Simulation summary

crystal  symmetry  system  method  remark  result
Si(100)-(2×1) with H-Si-Si-H surface dimers (one H per dimer atom)  -  tetrakis(dimethylamido)hafnium adsorbed on a full inhibitor layer of butylphosphonic acid (bound by BuPO3H2 + H* → PC4H10O3* + H2; 5.1 per nm²), slab cell with a surface area of 1.18 nm²  transition-state theory on HSE06-D3(BJ)//r2SCAN+rVV10  not checked against measurements; with estimated vibrations  Arrhenius activation energy of molecular desorption at 250 °C 0.66 eV; log10 of the first-order rate constant for molecular desorption in s⁻¹ at 150 °C 11.2; log10 of the first-order rate constant for molecular desorption in s⁻¹ at 250 °C 12.7
(110) bcc Mo/(111) fcc Cu junction incorporating 2.6 interfacial O atoms per nm² of contact area  -  listed bottom to top, common cell with 11:14 surface unit cells, peak strain 1.7%, successive crystals' close-packed directions rotated 4°  RPBE  the same calculation in r2SCAN missed its lab check; an idealized interface; the parted faces rebuild  separation energy per unit area at the weakest plane 2.07 J m-2
a regular O atom near the interface of amorphous HfO2 on amorphous InGa3Zn2O8  -  3.0 Å into the amorphous HfO2 from interface 2, total charge +1, reaction: O-H → H on another O, sought towards the channel's middle  HISS + transition-state theory with a kT/h prefactor  one path at one site in one model; not checked against measurements  log₁₀ of the forward reaction rate (s⁻¹) including zero-point energy at 125 °C -4.7; log₁₀ of the forward reaction rate (s⁻¹) including zero-point energy at 400 °C 2.7; log10 k_−1 (k_−1 in s⁻¹, reverse step, ZPE-corrected) at 125 °C -3.0; log10 k_−1 (k_−1 in s⁻¹, reverse step, ZPE-corrected) at 400 °C 3.7
RhAl  Pm-3m, #221  freestanding 1.05-nm-thick (110)-oriented thin film, slab of 5 atomic layers, ordered N adlayer (8 atoms/nm²) on the top surface  RPBE on rescaled r2SCAN geometries  this method missed its lab check on elements' work functions  average work function of the top and bottom surfaces 5.28 eV
O vacancy plus added NH near the interface between amorphous Al2O3 and the amorphous InGaZnO4 beneath it  -  at a depth of 0.4 Å in amorphous Al2O3 from interface 2  r2SCAN meta-GGA  one site in one model; includes a wider rearrangement of the stack; an unsure charge correction; a lower structure may be missing; the passivant doesn't stay bonded at the defect; not checked against measurements  energy gain upon attaching a gas-phase NH radical (EF − E_VBM = 0 in amorphous InGaZnO4) 1.25 eV
surface-hydroxylated m-HfO2(-111) (2.3 OH_t and 2.3 OH_br per nm²)  -  Ta atom (in Cl4Ta; bonded to 4 Cl, and to 2 O of the surface) of the adsorbed product of the step O-H* + TaCl5 → O-TaCl4* + HCl, adsorbate coverage of 0.76 per nm²  PBEsol ΔSCF on r2SCAN+rVV10 geometries  its lab check passed, but had no case like this; its calibration, in a metal, may not carry over; the product may have lower forms; less sure for a transition metal in a compound  Ta 4f7/2 core ionization energy (relative to the vacuum level of the surface with no adsorbate, calibrated using one experimental peak) 30.95 eV
C2/m β-Ga2O3 with 5.56% F-for-O substitution (3.2×10²¹ dopants per cm³)  -  neutral dopant in a periodic supercell, site coordinated by 3 Ga (1 tetrahedral), undoped r2SCAN lattice parameters, Cs site symmetry, without SOC  r2SCAN meta-GGA  the same calculation in HSE06 missed its lab check; another form is close in energy, and other methods may prefer it  height of the Fermi level above the valence band top 4.645 eV; absorption-edge blueshift 1.695 eV; electron optical mass 0.598 m0; unscreened plasma energy ħω_p 2.70 eV
hydroxylated wurtzite-structure ZnO(0001) with 5.6 bridging OH per nm², following replacement of 1.8 OH per nm² with Cl  -  reaction OH(surface) + HCl(g) → Cl(surface) + H2O(g), A = 1.08 nm² per surface cell  r2SCAN+rVV10  not checked against measurements; a rebuilt layer, which a real surface needn't reach; the polar slab has an unscreened field  integral reaction energy at this coverage, averaged from zero coverage -1.15 eV; mean reaction energy between 0.9 nm⁻² and this coverage -1.10 eV
CHCHCH on N/Ti-terminated TiN(100)  -  -  RPBE//rev-vdW-DF2  the same calculation in rev-vdW-DF2 missed its lab check  energy of formation from CH4(g) and H2(g) 5.47 eV
amorphous mixed oxide of indium, gallium and zinc in the atomic proportions 1:3:2  -  O atom (neighbours Ga at 1.85 Å (which has 4 O), Ga at 1.93 Å (4 O), Zn at 1.97 Å (4 O); 3.58 Å from the defect) at an O vacancy holding one H (charge -1; as H on metal; the missing O was bonded to 2 In and 1 Ga; nearest metals Ga at 1.8 Å, In at 1.8 Å, In at 2.0 Å, Ga at 3.2 Å and Ga at 3.2 Å)  r2SCAN ΔSCF  not checked against measurements; a learned potential made the glass; it may ionize in a larger cell; metals trap two of the electrons, and in HSE06 such forms are almost never as stable as charge +1; without the cell's charged background, about 0.2 eV higher per unit of positive charge  ΔEB(O 1s) with respect to the pristine-film O average 0.07 eV
amorphous Ta2O5 with 4.7 OH/nm²  -  reaction [C5H13O2Si]* + Ru(tmm)(CO)3 → [C5H13O2Si]Ru(tmm)(CO)2* + CO (Ru(tmm)(CO)3 = tricarbonyl(trimethylenemethane)ruthenium) at a full inhibitor layer of trimethoxy(propyl)silane (bound by Si(nPr)(OMe)3 + H* → SiC5H13O2* + CH4O; 1.6 per nm²), 1.27 nm² surface unit cell, gas-phase pressure of 10 Pa  transition-state theory on optB88-vdW//r2SCAN+rVV10  not checked against measurements; an unconfirmed saddle; one patch of a glass that a learned potential made; the slab has a lower form; with estimated vibrations  log10 of the site-normalized net reaction rate in s⁻¹ at 150 °C, with competing channels neglected -12.9; log10 of the site-normalized net reaction rate in s⁻¹ at 250 °C, with competing channels neglected -10.5; log10 of the site-normalized net reaction rate in s⁻¹ at 350 °C, with competing channels neglected -8.9
rock-salt MgO  -  N substitutional on O, charge +2, spin 1/2, about C2v symmetry, nucleus: N with 1 O at 1.46 Å and 4 Mg at 1.98 to 2.33 Å, part of the defect and with the most spin  r2SCAN on HSE06 geometries  this charge is never the stable one  ¹⁴N nuclear quadrupole coupling constant -8.81 MHz; Voronoi spin population of the atom 0.703 electrons
amorphous Al2O3 with 7.2 OH/nm²  -  inhibitor layer of butanoic acid (bound by nPrCOOH + OH* → C4H7O2* + H2O), slab cell with a surface area of 1.11 nm²  optB88-vdW//r2SCAN+rVV10  r2SCAN+rVV10 missed its lab check on layers' densities and losses; one patch of a glass that a learned potential made; the slab has a lower form  mean reaction energy of the molecules added between 0 and 0.9 per nm² -0.89 eV; mean reaction energy of the molecules added between 0.9 and 1.8 per nm² -0.94 eV; mean reaction energy of the molecules added between 1.8 and 2.7 per nm² -0.76 eV; mean reaction energy of the molecules added between 2.7 and 3.6 per nm² -0.48 eV; mean reaction energy of the molecules added between 3.6 and 4.5 per nm² -0.22 eV; mean reaction energy of the molecules added between 4.5 and 5.4 per nm² 0.41 eV
(221)[1-10] Σ9 symmetric tilt grain boundary in fcc silver  -  -  r2SCAN meta-GGA  not checked against measurements  W_sep 1.58 J m-2
C2H2/CoSi2(111), clean surface, Si-Co-Si trilayer termination  -  molecular adsorbate, areal density 0.91 nm⁻²  r2SCAN+rVV10  some Bader basins are ill defined  net QTAIM charge of the adsorbate -1.53 e
elementary step Al(CH3)3F* + * → Al(CH3)2F* + CH3* on Mo(321)  -  -  optB88-vdW//rev-vdW-DF2  this method puts whole depositions too far uphill; a bond is so stretched that an adsorbate may be little more than its pieces  ΔE_rxn (species adsorbed separately) -1.22 eV